DFT results

compound; case; functional; remark; E_int at R = 1.5 Å [eV]; E_int at R = 1.6 Å [eV]; E_int at R = 1.8 Å [eV]; E_int at R = 2 Å [eV]; E_int at R = 2.2 Å [eV]
an isolated pair of neutral B and Sr atoms; lowest electronic state found, relative to the separate atoms; scalar-relativistic ωB97M-V; not checked against measurements; 6.384; 4.577; 2.289; 0.622; -0.201